[HSE06 hybrid DFT] TiSiO4 in P2/c: theoretical electronic band gap = 3.9 eV
[r2SCAN meta-GGA] In2SiO in #122: theoretical electronic band gap = 0.0 eV